CaTa4O11 (P6322), Hf substituting for Ta (site 2 of 2), 1 in 8; HSE06 hybrid DFT; lattice constant a: 6.290 Å; lattice constant c: 12.27 Å; mean distance from the doped site to its 6 nearest neighbours: 2.073 Å; change in volume per atom: 2.117 %
Hf2 Rh3 Y1 (#123), neutral Rh vacancy (VRh) (13-fold site), 24-atom cell; DFT (PBEsol); density of states within about 0.4 eV of the Fermi level: 0.751 states/eV per atom